Computed values

We ran optB88-vdW//rev-vdW-DF2 on the reaction IrCp(CO)2* + O* → IrCp(CO)* + CO2* on Ir(111) precovered with 7.4 O per nm² (slab area 1.61 × 10⁻¹⁴ cm² per cell) (remark: the same calculation in rev-vdW-DF2 missed its lab check on clean surfaces' barriers; the barrier may be far too high, as the path may not begin at the reactant's lowest pose; it binds differently on the clean surface; the clean surface's cell may differ in width; the clean surface's value is doubtful) and found that its E$_{TS}$(covered) − E$_{TS}$(clean), both relative to the gas phase is 2.19 eV.
We ran rev-vdW-DF2 on H abstraction from CH$_3$OH* to give CH$_2$OH* and H* on Mo(321) bearing 1.2 PhEt per nm² (1.67 nm² cell, PhEt: ethylbenzene) (remark: this method missed its lab check on clean surfaces' barriers; the clean surface's cell may differ in width) and found that its E$_{TS}$(covered) − E$_{TS}$(clean), both relative to the gas phase is 0.13 eV.
We ran RPBE//rev-vdW-DF2 on the reaction BH3* → BH2* + H* on Ru(10-15) precovered with 2.4 Me-amd per nm² (1.69 nm² cell, Me-amd: N,N'-dimethylacetamidinate) (remark: the clean surface's cell may differ in width; the top lies below the separated reactants or products) and found that its E$_{TS}$(covered) − E$_{TS}$(clean), both relative to the gas phase is 0.05 eV.
When the formation of OH* and H* from H$_2$O* on the Rh(111) slab with Cp preadsorbed at a surface density of 1.9 nm⁻² (slab area 1.57 × 10⁻¹⁴ cm² per cell) is calculated with RPBE//rev-vdW-DF2 (remark: it binds differently on the clean surface; the clean surface's cell may differ in width), the E$_{TS}$(covered) − E$_{TS}$(clean), both relative to the gas phase is -0.02 eV.